Computed values

Task: estimate the DFT-HSE06 result for a C–C defect pair (CN–CN) in h-BN (at the measured lattice, charge +1, spin 1/2, about C2v symmetry, nucleus: B with 1 N at 1.42 Å and 2 C at 1.51 Å, 1.51 Å from the atom with the most spin).
Answer: e²qQ/h for ¹¹B 4.23 MHz, EFG asymmetry parameter η 0.14, N↑ − N↓ in the atom's Voronoi cell 0.064 electrons, site-projected net spin of s character (PAW sphere) -0.002 electrons and p contribution to the site's PAW-sphere spin magnetisation 0.019 electrons